First-principles data

formula	space group	case	functional	remark	result
tetragonal Ta3Ag2	I4/mmm	-	r2SCAN+SOC	doubtful: it includes the strain energy of another functional's geometry	formation energy from the elements 0.15 eV per atom
hexagonal Sc2Ni3Zn(10-10)	P6_3/mmc	thickness t = 12.9 Å	HSE06	-	calculated VBM–CBM gap 0.00 eV
PtTa2S4Se2	C2/m	-	r2SCAN+SOC	doubtful: it includes the strain energy of another functional's geometry	formation energy from the elements -0.93 eV per atom
orthorhombic MgYZn2In	F222	-	r²SCAN	-	atomic volume 20.9 Å³/atom
tetragonal Hf2Nb2Zn	I4/mmm	-	PBEsol	-	N(E) within ~0.2 eV of E_F 0.986 states/eV per atom
rhombohedral La6NbO12	R-3	Ca-on-La substitution (CaLa), 1 out of 12	r²SCAN	doubtful: the average over energy may be far from the value at the Fermi level itself, and can even change the other way	N(E) within ~0.4 eV of E_F 0.869 states/eV per atom
ThCr2Si2-type SrCo2Si2	I4/mmm	(100) surface, 5.8 Å film	mBEEF	-	N(E) within ~0.2 eV of E_F 0.577 states/eV per atom
Ta2Pt4Ni3	C2/m	(001) surface, 22.6 Å film	r²SCAN	-	calculated VBM–CBM gap 0.00 eV